First-principles data

bare anatase TiO2(101), ordered monolayer of the thiol C11H24OS (R-SH → RS* + H*, R = 11-hydroxyundecyl, H* on a surface anion), 5.17 molecules per nm², 2 per cell | optB88-vdW on rev-vdW-DF2 geometries (remark: this kind of calculation missed its lab check; such changes were mostly too negative; protons moved, so the layer isn't quite the equation's product) | vacuum level shift ΔE_vac on coating, excluding band bending: -0.44 eV
Ru(C2H5)F4(ads) → RuF4(ads) + C2H5(ads) on Ru(0001) | RPBE//rev-vdW-DF2 (remark: the saddle has no imaginary mode on a rigid slab; further bonds break past the saddle) | activation barrier relative to the adsorbed reactant: 0.55 eV
hydroxylated α-Al2O3(0001), with 15.3 bridging OH per nm², Al atom (bonded to 3 F, and to O of the surface) of intact adsorbed AlF3, coverage 0.73 per nm² | PBEsol ΔSCF on r²SCAN+rVV10 geometries (remark: its lab check passed, but had no case like this; its calibration, in a metal, may not carry over) | Al 2p3/2 XPS binding energy referred to the vacuum level of the surface before adsorption and calibrated to a single measured peak: 79.29 eV
polar orthorhombic (Pca21) Hf0.5Zr0.5O2 with Sc on 6.25% of the cation sites and compensating vacancies on 1.56% of the O sites, (111) film, +2% biaxial strain, Hf15Zr15Sc2O63 SQS cell, single domain, axis 1 = long axis, axis 3 ∥ P (fluorite reference) | DFT-r2SCAN (remark: not checked against measurements) | effective thin-film piezoelectric coefficient d33,f (substrate-clamped, along the surface normal): 0.20 pm/V
Ta((CH3)3CN)(HN(CH3)2)(N(CH3)2)N adsorbed on N-terminated ε-TaN(10-11) | rev-vdW-DF2 | net adsorbate charge (Bader partitioning of the electron density): -0.59 e | work function change upon adsorption at one adsorbate per 1.96 nm²: -1.00 eV | highest harmonic wavenumber of the adsorbate: 3347 cm-1
surface reaction SiI2N(C(CH3)(NCH3))(CH3)(ads) → SiIN(C(CH3)(NCH3))(CH3)(ads) + I(ads) on CoSi(100) (Co/Si termination) | RPBE//rev-vdW-DF2 (remark: not checked against measurements; an adsorbate has partly split; close to its periodic image, so may depend on the cell's size) | Δ_rE for separately adsorbed species: -0.67 eV
the reaction SiH4* + F* → SiH3* + HF* on Si-terminated C54-TiSi2(111) | rev-vdW-DF2 (remark: not checked against measurements; a pose with a barely broken bond is lower) | Δ_rE for separately adsorbed species: 0.72 eV
amorphous In-Ga-Zn-O (In:Ga:Zn = 4:2:3), Zn atom (bonded to 4 O; 3.49 Å from the defect) at an O vacancy (charge 0; the missing O was bonded to 2 In and 2 Ga; nearest metals Ga at 1.5 Å, Ga at 1.9 Å, In at 2.4 Å, In at 2.5 Å and Zn at 3.5 Å) | LAK on r²SCAN geometries (remark: such values missed their lab check; a learned potential made the glass; it may ionize in a larger cell) | ⁶⁷Zn C_Q: -22.5 MHz
Au(111) with 7.7 F per nm² on its terrace, etch step *AuF2 + *F → AuF3(g) (the Au is an adatom, and takes F from the terrace), 1.16 nm² cell | transition-state theory on RPBE//r²SCAN+rVV10 (remark: not checked against measurements; a higher saddle may lie on the way; a lower path may exist; a structure isn't fully relaxed; the products lie above the transition state) | lg(k/s⁻¹) for passage over the barrier at 25 °C: 2.7 | lg(k/s⁻¹) for passage over the barrier at 250 °C: 6.8 | lg(k/s⁻¹) for passage over the barrier at 600 °C: 8.9
SiI4 on unpassivated NiAl(110), molecular adsorption, coverage 1.08 nm⁻² | r²SCAN+rVV10 (remark: at best metastable, as a reacted form is lower in r2SCAN+rVV10) | shortest I-Ni bond length between adsorbate and surface: 2.66 Å | largest change in I-Si bond length on adsorption: 0.139 Å
TiN(100) (clean surface), reaction TiCl4 → TiCl3* + Cl*, lateral cell area 1.16 nm², under 10 Pa of gas | transition-state theory on rev-vdW-DF2//r²SCAN+rVV10 (remark: this method missed its lab check on sticking probabilities; a structure isn't fully relaxed; the path was followed in a higher electronic state; the product can fall back, so it assumes a further step that takes 1 s) | log₁₀ of the net reaction rate per surface site (s⁻¹) at 150 °C, side reactions ignored: -11.6 | log₁₀ of the net reaction rate per surface site (s⁻¹) at 250 °C, side reactions ignored: -9.2 | log₁₀ of the net reaction rate per surface site (s⁻¹) at 350 °C, side reactions ignored: -7.5 | log₁₀ of the net reaction rate per surface site (s⁻¹) at 450 °C, side reactions ignored: -6.3
gas-phase reaction [ScPh3]2 → 2 ScPh3 | a collision-limit estimate on ωB97M-V//PBE0-D3(BJ) (remark: not checked against measurements) | upper bound on log10(k∞/s⁻¹) at 200 °C: -11.1 | upper bound on log10(k∞/s⁻¹) at 300 °C: -5.6 | upper bound on log10(k∞/s⁻¹) at 400 °C: -1.7
zinc blende SiGe, interstitial H atom, an ordered alloy, charge 0, spin 1/2, about C3v symmetry, nucleus: Ge with 4 Si at 2.41 to 2.75 Å, with the most spin | DFT-HSE06 (remark: this charge is never the stable one; probably depends on the cell's size; sensitive to the k-mesh; the isotropic part lacks core polarization) | ⁷³Ge A-tensor principal component with the smallest absolute value: -54.9 MHz | germanium-73 hyperfine tensor eigenvalue with the middle absolute value: -54.9 MHz | principal component of A(⁷³Ge) with the largest absolute value: -90.4 MHz
silylation channel of the gas-phase MoO2Br2 + Si2H6 reaction leading to MoO2(SiH3)Br + SiH3Br | r²SCAN-D4//ωB97X-D3(BJ) (remark: not checked against measurements; DFT didn't confirm the whole path; part of the path wasn't followed, so the barrier may be higher) | ΔH‡ (298 K, singlet, vs. separated reactants): 133.7 kJ mol⁻¹
one F atom replacing one O atom in amorphous In-Ga-Zn oxide (In:Ga:Zn atomic ratio 3:1:1), on a threefold O site with Ga (1.85, 1.95 Å) and In (2.16 Å) neighbors in the defect-free host, Fermi energy at the conduction band edge, with respect to ½F2 and ½O2 | HISS (remark: a learned potential made the glass; not checked against measurements; one site in one model) | formation energy in charge state +1: -1.75 eV | formation energy in charge state -1: 0.96 eV
O2 on Te's site in free-standing monolayer 2H-MoTe2 | r²SCAN+rVV10 + spin-orbit coupling (remark: such values missed their lab check) | double acceptor level (−1/−2) above E_v: 1.70 eV | double acceptor level (−1/−2) below E_c: -0.66 eV | charge-state transition energy E(-1/-2) on the absolute vacuum scale: -3.25 eV